{"compound": "a-TiO2", "system": "reaction Ti-O + H2 → Ti-H + H-O of one molecule with one Ti-O bond, at one representative 2.22 Å Ti–O bond, attacked Ti coordinated by 6 O, leaving O by 4 Ti at 101°, 109° and 141° to that bond", "method": "r2SCAN+rVV10", "remark": "a learned potential made the glass; other bonds change too; reducing the cations instead may be far more favourable; includes a lasting rearrangement of the glass", "transition-state ΔZPE with respect to the free molecule and the bare glass [eV]": 0.14, "ZPE correction to the reaction energy (from the gas-phase molecule and pristine glass) [eV]": 0.24}
{"compound": "amorphous Si4O5N2", "system": "reaction Si-O + H2O → Si-OH + H-O of one molecule with one Si-O bond, at one 1.62 Å bond picked as typical, with the attacked Si bonded to 3 O and 1 N, and the leaving O to 2 Si at an angle of 124° to the bond", "method": "r2SCAN+rVV10", "remark": "a learned potential made the glass; rough, as the saddle's unstable mode wasn't resolved; the attacked bond doesn't fully break; a higher saddle may lie on the way", "transition-state ΔZPE with respect to the free molecule and the bare glass [eV]": 0.07}
{"compound": "fluorine-terminated TiN(111) with fluorine on every site that the next nitrogen layer would occupy", "system": "reaction F* + HfCl4 → Cl* + HfFCl3, surface cell area 0.93 nm²", "method": "r2SCAN+rVV10", "ΔZPE‡ relative to the separated reactants [eV]": 0.02}
{"compound": "amorphous Si40O40N18C10H14 cell representing SiOCN with 11 at.% H", "system": "reaction Si-C + H2 → Si-H + H-C of one molecule with one Si-C bond, at one 1.83 Å bond picked as typical, with the attacked Si bonded to 1 O, 1 N and 2 C, and the leaving C to 4 Si at angles of 105°, 107° and 117° to the bond", "method": "r2SCAN+rVV10", "remark": "the glass is a bond-switching model; other bonds change too", "transition-state ΔZPE with respect to the free molecule and the bare glass [eV]": 0.16}
{"compound": "wz-CoO(0001) with 5.7 bridging OH nm⁻², as a model of the native oxide on cobalt", "system": "reaction OH* + aniline → NHPh* + H2O, surface cell area 1.40 nm²", "method": "r2SCAN+rVV10", "ΔZPE‡ relative to the separated reactants [eV]": -0.04}
{"compound": "Si27C18O45H54 model of porous organosilicate glass (SiCOH) with two methyls for every three silicon atoms", "system": "reaction Si-O + NH3 → Si-NH2 + H-O of one molecule with one Si-O bond, for one representative 1.63 Å Si–O bond, attacked Si coordinated by 4 O, leaving O by 2 Si, Si–O–Si angle 137°", "method": "r2SCAN+rVV10", "remark": "the glass is a bond-switching model; rough, as the saddle's unstable mode wasn't resolved", "transition-state ΔZPE with respect to the free molecule and the bare glass [eV]": 0.12}
{"compound": "hydroxylated wurtzite ZnO(0001) with 5.6 bridging OH/nm²", "system": "reaction O-H* + Sn(OMe)4 → O-Sn(OMe)3* + MeOH (first ligand exchange), 1.08 nm² supercell", "method": "r2SCAN+rVV10", "remark": "the polar slab has an unscreened field", "ZPE(TS) − ZPE(separated reactants) [eV]": -0.02, "zero-point vibrational energy (ZPVE) correction to the reaction energy between separated reactants and separated products [eV]": 0.04}
{"compound": "a-SiCN:H with 39 at.% H (modeled as Si36N22C28H54)", "system": "reaction Si-H + HF → Si-F + H2 of one molecule with one Si-H bond, scissile bond 1.49 Å, one site picked for a low-lying TS, Si reaction center bound to 1 H, 2 N and 1 C, departing H bound to 1 Si", "method": "r2SCAN+rVV10", "remark": "the glass is a bond-switching model; other bonds change too; the highest of 2 saddles; rough, as the saddle's unstable mode wasn't resolved", "transition-state ΔZPE with respect to the free molecule and the bare glass [eV]": -0.05}